Calculated properties

1. amorphous HfO2 between TaN(001) electrodes with 4.8 more O per nm², Ta atom (bonded to 1 O at 2.07 Å, 5 N at 2.16 to 2.33 Å and 1 Ta at 2.84 Å; bonded to the added O; 1.7 Å into the electrode from the electrode's outer plane) at interstitial O (3.2 Å into the electrode from the electrode's outer plane) in a stack: r²SCAN ΔSCF (remark: atoms' shifts narrowly missed their lab check; one small model of the interface; the stack has a lower, rebuilt form; includes a wider rearrangement of the stack) Ta 4f binding-energy shift from gaseous TaF5 (Fermi-level reference for the solid, vacuum-level reference for the gas) -12.12 eV, Ta 4f core-electron binding energy (CEBE) minus its mean inside the electrode without the defect -0.26 eV